Computed values

| Crystal | Space group | Functional | Debye temperature (elastic) [K] |
|---|---|---|---|
| Y4Ru4Ga | C2/m | r2SCAN | 262.1 |
| HfPb | #63 | PET-OMat-S (machine-learned potential) | 164.9 |